Computed values

When interstitial P in wurtzite AlN (charge -1) is calculated with DFT-PBEsol, the distance between P and its nearest N neighbour is 1.73 Å, the P–N stretching force constant for the nearest N atom is 21.1 eV/Å², the distance between P and its nearest Al neighbour is 2.15 Å, the P–Al stretching force constant for the nearest Al atom is 15.8 eV/Å², the 2nd shortest P-Al interatomic distance around P is 2.17 Å and the bond-stretching force constant between phosphorus and its 2nd closest aluminum atom is 14.4 eV/Å².
When interstitial P in zinc-blende BN (charge +3) is calculated with DFT (r2SCAN), the shortest P–N distance around P (×3) is 1.68 Å, the P–N stretching force constant for the 3 nearest N neighbors is 19.1 eV/Å², the P–N distance (4th nearest N atom) is 1.79 Å, the bond-stretching force constant k between P and its 4th closest N atom is 5.5 eV/Å², the distance between P and its nearest B neighbour is 1.91 Å and the P–B stretching force constant for the nearest B atom is 11.5 eV/Å².